Calculated properties

## YSn3As4 (Pm-3m)
PET-OMAD-S (machine-learned potential) results
volume: 23.7 Å³/atom

## AlHfIrSr (F-43m)
DFT-PBEsol results
wavenumber of the lowest-lying optical phonon at the Brillouin zone centre (negative if imaginary): 110.1 1/cm